* NbAs [I4₁md, no. 109], free-standing (001) nanofilm (thickness 2.95 nm), 20 atomic layers, unlike faces with the top one Nb-terminated, with 8.3 N atoms/nm² adsorbed in an ordered layer on the top face: r2SCAN (remark: not checked against measurements; for the clean film: magnetic here, unlike the bulk, perhaps spuriously) nitrogen adsorption energy ΔE_ads per adatom (referenced to ½ N₂, negative if favorable, without zero-point correction) -0.65 eV